As measured, V2O5 (Pmmn) has a density of 3.35 g/cm³ (orthorhombic, theoretical density).
Task: estimate the PBEsol result for alpha-V2O5 in Pmmn.
Answer: density 3.40 g/cm³

Task: estimate the PBE result for Ni6PdPt in P-6m2.
Answer: density 11.16 g/cm³, energy above competing phases 33 meV/atom, cohesive energy 4.73 eV/atom and states at Fermi level 2.17 per eV per atom

Experiment gives BaAl2Se4 (P4/nnc) a density of 4.18 g/cm³ (directly measured density).
Task: estimate the r2SCAN result for BaAl2Se4 in #66.
Answer: density 4.11 g/cm³, energy above competing phases -64 meV/atom and cohesive energy 4.29 eV/atom

Q: What does r2SCAN+rVV10 give for EuHPO4 in #11?
A: The density is 4.97 g/cm³, the energy above competing phases is 31 meV/atom and the cohesive energy is 5.39 eV/atom.